[GGA-PBEsol] tetragonal GaAlNa2Se4 [I-42m] (remark: doubtful): hole conductivity effective mass (directional harmonic mean) = 0.604 m0
[r²SCAN] monoclinic RhCoNb10 [C2/m], (100) plane strained biaxially by +1.5%: DOS near EF (about ±0.4 eV) = 0.919 states/eV per atom, strain energy Es = 5.933 meV per atom, mean biaxial stress (tension positive) = 3.793 GPa